Calculated properties

When a Si atom (in C3H9Si; bonded to 3 C, and to Ir of the surface) of reacted SiMe3Cl (split into C3H9Si (on Ir) and Cl (on Ir)) on clean Ir(111) (coverage 0.98 × 10¹⁴ cm⁻²) is calculated with r²SCAN ΔSCF on r²SCAN+rVV10 geometries (remark: not checked against measurements; other products may be lower), the BE(Si 2p3/2) + Φ(adsorbate-free surface) − BE(Si 2p3/2, Si bonded to 3 C and Cl in SiMe3Cl gas) is -2.52 eV, the initial-state part of the Si 2p3/2 shift (relative to Si bonded to 3 C and Cl in gaseous SiMe3Cl, after adding the adsorbate-free surface's work function) is 0.05 eV and the final-state (screening) part of the Si 2p3/2 shift (relative to Si bonded to 3 C and Cl in gaseous SiMe3Cl, after adding the adsorbate-free surface's work function) is -2.57 eV.
When a Si atom (in H4NSi; bonded to 2 H and N, and to N of the surface) of the adsorbed product of the step N-SiH2I* + NH3 → N-SiH2(NH2)* + HI (earlier: SiH2I2 binds at N-H and loses I as HI) on β-Si3N4 (0001) with surface densities of 6.0 nm⁻² for NH2 and 6.0 nm⁻² for NH (coverage 0.67 × 10¹⁴ cm⁻²) is calculated with HSE06 ΔSCF on r²SCAN+rVV10 geometries (remark: not checked against measurements; the product may have lower forms), the ΔBE(Si 2p3/2) vs. Si bonded to 2 H and 2 I in SiH2I2(g) is -2.66 eV.
We ran PBEsol ΔSCF on r²SCAN+rVV10 geometries on a Si atom (bonded to 2 H and N, and to 2 W of the surface; one of 2 alike) of intact adsorbed trisilylamine on bare W(110) (coverage 0.88 per nm²) (remark: not checked against measurements; partly dissociated, with a bond stretched by over 18%; at best metastable, as a reacted form is lower) and found that its Si 2p3/2 core-level shift with respect to gaseous SiH3(NSi2H6) (its Si bound to 3 H and N) after addition of the adsorbate-free surface work function is -1.60 eV.
When a Si atom (bonded to N and 3 C) of intact adsorbed SiMe3(NMe2) on distorted, bare (100) slab of cubic TaN (coverage 0.65 × 10¹⁴ cm⁻²) is calculated with r²SCAN ΔSCF on r²SCAN+rVV10 geometries (remark: not checked against measurements; the thin slab distorts; the surface is metastable, as it has a lower form; the slab is probably too thin, so it may be 0.4 eV off; at best metastable, as a reacted form is lower; the hole is probably overscreened in this small cell), the core-level Si 2p3/2 binding-energy shift (relative to Si bonded to N and 3 C in gaseous SiMe3(NMe2), after adding the adsorbate-free surface's work function) is -0.06 eV and the final-state (screening) part of the Si 2p3/2 shift (relative to Si bonded to N and 3 C in gaseous SiMe3(NMe2), after adding the adsorbate-free surface's work function) is -1.83 eV.
When a Si atom (bonded to O and 3 C) of intact adsorbed SiMe3(OMe) on bare Rh(111) (coverage 1.01 per nm²) is calculated with r²SCAN ΔSCF on r²SCAN+rVV10 geometries (remark: not checked against measurements; the hole is probably overscreened in this small cell), the core-level Si 2p3/2 binding-energy shift (relative to Si bonded to O and 3 C in gaseous SiMe3(OMe), after adding the adsorbate-free surface's work function) is -0.07 eV and the final-state (screening) part of the Si 2p3/2 shift (relative to Si bonded to O and 3 C in gaseous SiMe3(OMe), after adding the adsorbate-free surface's work function) is -1.73 eV.
When a Si atom (in C5H16NSi2; bonded to N and 3 C) of reacted SiMe3(NHSiMe3) (split into C5H16NSi2 (on Ru) and CH3 (on Ru)) on clean RuAl(110) (coverage 1.00 × 10¹⁴ cm⁻²) is calculated with r²SCAN ΔSCF on r²SCAN+rVV10 geometries (remark: not checked against measurements; other products may be lower), the core-level Si 2p3/2 binding-energy shift (relative to Si bonded to N and 3 C in gaseous SiMe3(NHSiMe3), after adding the adsorbate-free surface's work function) is -0.33 eV, the initial-state part of the Si 2p3/2 shift (relative to Si bonded to N and 3 C in gaseous SiMe3(NHSiMe3), after adding the adsorbate-free surface's work function) is 1.43 eV and the final-state (screening) part of the Si 2p3/2 shift (relative to Si bonded to N and 3 C in gaseous SiMe3(NHSiMe3), after adding the adsorbate-free surface's work function) is -1.76 eV.
When a Si atom (in Cl3Si; bonded to 3 Cl, and to O of the surface) of reacted SiCl4 (split into Cl3Si (on O) and Cl (on Si)) on dried a-SiO2 with strained, exposed Si atoms and 1.4 free OH groups per nm² (coverage 0.69 × 10¹⁴ cm⁻²) is calculated with PBEsol ΔSCF on r²SCAN+rVV10 geometries (remark: not checked against measurements; one small patch, and a learned potential made the glass; the surface is metastable, as it has a lower form; other products may be lower), the shift in Si 2p3/2 core ionisation energy relative to silicon attached to 4 Cl in SiCl4 gas is -0.78 eV.
When a Si atom (bonded to 3 H and N, and to 2 O of the surface) of intact adsorbed trisilylamine on (-111)-oriented monoclinic HfO2 after surface hydroxylation (2.3 × 10¹⁴ terminal and 2.3 × 10¹⁴ bridging OH groups/cm²) (coverage 0.76 × 10¹⁴ cm⁻²) is calculated with r²SCAN ΔSCF on r²SCAN+rVV10 geometries (remark: not checked against measurements), the shift in Si 2p3/2 binding energy from that of Si bonded to 3 H and N in SiH3(NSi2H6) vapor is -1.25 eV, the initial-state part of the Si 2p3/2 shift (relative to Si bonded to 3 H and N in gaseous SiH3(NSi2H6)) is 0.40 eV and the final-state (screening) part of the Si 2p3/2 shift (relative to Si bonded to 3 H and N in gaseous SiH3(NSi2H6)) is -1.65 eV.
We ran HSE06 ΔSCF on r²SCAN+rVV10 geometries on a Si atom (bonded to 3 Cl and Si) of intact adsorbed Si2Cl6 on amorphous Al2O3 bearing 7.2 OH groups per square nanometer (coverage 0.90 × 10¹⁴ cm⁻²) (remark: not checked against measurements; one small patch, and a learned potential made the glass; the surface is metastable, as it has a lower form; a bond of the surface opens) and found that its Si 2p3/2 core-level shift with respect to Si bound to 3 Cl and another Si in gaseous Si2Cl6 is -1.57 eV.
When a Si atom (bonded to 2 H and 2 Cl, and to Al of the surface) of intact adsorbed SiH2Cl2 on clean Al(111) (coverage 0.91 × 10¹⁴ cm⁻²) is calculated with r²SCAN ΔSCF on r²SCAN+rVV10 geometries (remark: not checked against measurements; partly dissociated, with a bond stretched by over 18%; at best metastable, as a reacted form is lower), the vacuum-referenced Si 2p3/2 binding-energy shift (work function of the adsorbate-free surface added) vs. gas-phase SiH2Cl2 (Si bonded to 2 H and 2 Cl) is -4.46 eV, the initial-state Si 2p3/2 binding-energy shift vs. Si bound to 2 H and 2 Cl in SiH2Cl2(g), with the adsorbate-free surface's work function added is -1.36 eV and the final-state (screening) part of the Si 2p3/2 shift (relative to Si bonded to 2 H and 2 Cl in gaseous SiH2Cl2, after adding the adsorbate-free surface's work function) is -3.10 eV.
We ran r²SCAN ΔSCF on r²SCAN+rVV10 geometries on a Si atom (in C2H6ClSi; bonded to 2 C and Cl, and to Si of the surface) of reacted SiMe2Cl2 (split into C2H6ClSi (on Si) and Cl (on Si)) on bare Si(100), with buckled dimers (p(2×2)) (coverage 0.85 per nm²) (remark: not checked against measurements; other products may be lower) and found that its core-level Si 2p3/2 binding-energy shift (relative to Si bonded to 2 C and 2 Cl in gaseous SiMe2Cl2) is -2.27 eV, its initial-state part of the Si 2p3/2 shift (relative to Si bonded to 2 C and 2 Cl in gaseous SiMe2Cl2) is -0.23 eV and its final-state (screening) part of the Si 2p3/2 shift (relative to Si bonded to 2 C and 2 Cl in gaseous SiMe2Cl2) is -2.04 eV.
We ran r²SCAN ΔSCF on r²SCAN+rVV10 geometries on a Si atom (bonded to N and 3 C) of intact adsorbed SiMe3(NMe2) on clean GaAs(110) (coverage 0.74 × 10¹⁴ cm⁻²) (remark: not checked against measurements) and found that its Si 2p3/2 CLS (reference: Si bonded to N and 3 C in SiMe3(NMe2) vapor) is 0.41 eV, its initial-state part of the Si 2p3/2 shift (relative to Si bonded to N and 3 C in gaseous SiMe3(NMe2)) is 1.72 eV and its final-state (screening) part of the Si 2p3/2 shift (relative to Si bonded to N and 3 C in gaseous SiMe3(NMe2)) is -1.31 eV.
We ran RPBE ΔSCF on r²SCAN+rVV10 geometries on a Si atom (bonded to 2 H and 2 Cl, and to 2 Cu of the surface) of intact adsorbed SiH2Cl2 on bare Cu(111) (coverage 1.14 per nm²) (remark: not checked against measurements) and found that its vacuum-referenced Si 2p3/2 binding-energy shift (work function of the adsorbate-free surface added) vs. gas-phase SiH2Cl2 (Si bonded to 2 H and 2 Cl) is -2.73 eV.
We ran r²SCAN ΔSCF on r²SCAN+rVV10 geometries on a Si atom (in C6H18N3Si; bonded to 3 N, and to Ru of the surface) of reacted SiH(NMe2)3 (split into C6H18N3Si (on Ru) and H (on Ru)) on clean Ru(0001) (coverage 0.99 × 10¹⁴ cm⁻²) (remark: not checked against measurements; other products may be lower) and found that its core-level Si 2p3/2 binding-energy shift (relative to Si bonded to H and 3 N in gaseous SiH(NMe2)3, after adding the adsorbate-free surface's work function) is -0.42 eV, its initial-state part of the Si 2p3/2 shift (relative to Si bonded to H and 3 N in gaseous SiH(NMe2)3, after adding the adsorbate-free surface's work function) is 2.22 eV and its final-state (screening) part of the Si 2p3/2 shift (relative to Si bonded to H and 3 N in gaseous SiH(NMe2)3, after adding the adsorbate-free surface's work function) is -2.64 eV.
When a Si atom (in C6H15NSi; bonded to H and N, and to 3 Co of the surface) of reacted SiH3(NiPr2) (split into C6H15NSi (on Co) and 2 × H (on Co)) on clean Co(0001) (coverage 1.19 × 10¹⁴ cm⁻²) is calculated with PBEsol ΔSCF on r²SCAN+rVV10 geometries (remark: not checked against measurements; other products may be lower), the Si 2p3/2 core-level shift with respect to gaseous SiH3(NiPr2) (its Si bound to 3 H and N) after addition of the adsorbate-free surface work function is -1.47 eV.
When a Si atom (bonded to 3 H and N, and to O of the surface) of intact adsorbed SiH3(NMe2) on bare amorphous InGaZnO4 (coverage 0.86 per nm²) is calculated with HSE06 ΔSCF on r²SCAN+rVV10 geometries (remark: not checked against measurements; one small patch, and a learned potential made the glass; at best metastable, as a reacted form is lower), the core-level Si 2p3/2 binding-energy shift (relative to Si bonded to 3 H and N in gaseous SiH3(NMe2)) is 0.11 eV.
When a Si atom (in C6H16NSi; bonded to 2 H and N, and to 3 Mo of the surface) of reacted SiH3(NiPr2) (split into C6H16NSi (on Mo) and H (on Mo)) on clean Mo(110) (coverage 0.89 × 10¹⁴ cm⁻²) is calculated with r²SCAN ΔSCF on r²SCAN+rVV10 geometries (remark: not checked against measurements; other products may be lower), the Si 2p3/2 core-level shift with respect to gaseous SiH3(NiPr2) (its Si bound to 3 H and N) after addition of the adsorbate-free surface work function is -1.85 eV, the initial-state part of the Si 2p3/2 shift (relative to Si bonded to 3 H and N in gaseous SiH3(NiPr2), after adding the adsorbate-free surface's work function) is 1.37 eV and the final-state (screening) part of the Si 2p3/2 shift (relative to Si bonded to 3 H and N in gaseous SiH3(NiPr2), after adding the adsorbate-free surface's work function) is -3.22 eV.
When a Si atom (in ClHSi; bonded to H and Cl, and to Co and Si of the surface) of reacted SiH2Cl2 (split into ClH2Si (on Co and Si) and Cl (on Co and Si)) on CoSi2(111) (bare, Si-Co-Si termination) (coverage 0.91 × 10¹⁴ cm⁻²) is calculated with r²SCAN ΔSCF on r²SCAN+rVV10 geometries (remark: not checked against measurements; other products may be lower), the vacuum-referenced Si 2p3/2 binding-energy shift (work function of the adsorbate-free surface added) vs. gas-phase SiH2Cl2 (Si bonded to 2 H and 2 Cl) is -2.96 eV, the initial-state Si 2p3/2 binding-energy shift vs. Si bound to 2 H and 2 Cl in SiH2Cl2(g), with the adsorbate-free surface's work function added is 0.27 eV and the final-state (screening) part of the Si 2p3/2 shift (relative to Si bonded to 2 H and 2 Cl in gaseous SiH2Cl2, after adding the adsorbate-free surface's work function) is -3.23 eV.
When a Si atom (bonded to 2 H and 2 Cl, and to N of the surface) of intact adsorbed SiH2Cl2 on bare TiN(100) (coverage 0.86 per nm²) is calculated with r²SCAN ΔSCF on r²SCAN+rVV10 geometries (remark: not checked against measurements; at best metastable, as a reacted form is lower), the vacuum-referenced Si 2p3/2 binding-energy shift (work function of the adsorbate-free surface added) vs. gas-phase SiH2Cl2 (Si bonded to 2 H and 2 Cl) is -4.21 eV, the initial-state Si 2p3/2 binding-energy shift vs. Si bound to 2 H and 2 Cl in SiH2Cl2(g), with the adsorbate-free surface's work function added is -0.85 eV and the final-state (screening) part of the Si 2p3/2 shift (relative to Si bonded to 2 H and 2 Cl in gaseous SiH2Cl2, after adding the adsorbate-free surface's work function) is -3.36 eV.
We ran HSE06 ΔSCF on r²SCAN+rVV10 geometries on a Si atom (in C5H16NSi, which has no bond to the surface; bonded to 3 C and N) of reacted SiMe3(NMe2) (turned into C5H16NSi (with H from the slab, with no bond to the surface)) on TiO2(001) (anatase, hydroxylated, terminal OH at 4.7 nm⁻²) (coverage 0.78 × 10¹⁴ cm⁻²) (remark: not checked against measurements; the real surface's full reconstruction is left out; other products may be lower) and found that its Si 2p3/2 CLS (reference: Si bonded to N and 3 C in SiMe3(NMe2) vapor) is 1.55 eV.
When a Si atom (bonded to 3 H and N) of intact adsorbed trisilylamine on clean NiSi(010) slab (Miller indices referred to the Pnma cell with b shortest) (coverage 0.89 × 10¹⁴ cm⁻²) is calculated with RPBE ΔSCF on r²SCAN+rVV10 geometries (remark: not checked against measurements; the thin slab distorts; the surface is metastable, as it has a lower form; partly dissociated, with a bond stretched by over 18%; at best metastable, as a reacted form is lower), the Si 2p3/2 core-level shift with respect to gaseous SiH3(NSi2H6) (its Si bound to 3 H and N) after addition of the adsorbate-free surface work function is -1.24 eV.
We ran HSE06 ΔSCF on r²SCAN+rVV10 geometries on a Si atom (in Cl2HSi; bonded to H and 2 Cl, and to 2 O of the surface) of reacted SiHCl3 (split into Cl2HSi (on O and Zr) and Cl (on Zr)) on hydroxylated (-111) surface of monoclinic ZrO2 with 4.5 bridging OH groups per nm² (coverage 0.75 × 10¹⁴ cm⁻²) (remark: not checked against measurements; other products may be lower) and found that its Si 2p3/2 core-level shift relative to Si bonded to H and 3 Cl in gas-phase SiHCl3 is -2.44 eV.
We ran PBEsol ΔSCF on r²SCAN+rVV10 geometries on a Si atom (bonded to H and N, and to 2 Ni of the surface) of intact adsorbed SiH3(NMe2) on clean NiAl(110) (coverage 1.08 × 10¹⁴ cm⁻²) (remark: not checked against measurements) and found that its core-level Si 2p3/2 binding-energy shift (relative to Si bonded to 3 H and N in gaseous SiH3(NMe2), after adding the adsorbate-free surface's work function) is -1.18 eV.
When a Si atom (bonded to 4 F) of intact adsorbed SiF4 on bare AlN(10-10) (coverage 1.08 per nm²) is calculated with r²SCAN ΔSCF on r²SCAN+rVV10 geometries (remark: not checked against measurements; at best metastable, as a reacted form is lower; less sure, as electrons probably drifted into a level that the hole pulls down), the shift in Si 2p3/2 core ionisation energy relative to silicon attached to 4 F in SiF4 gas is -0.20 eV and the final-state component ΔE_final of the Si 2p3/2 shift from Si bonded to 4 F in SiF4 gas is -1.89 eV.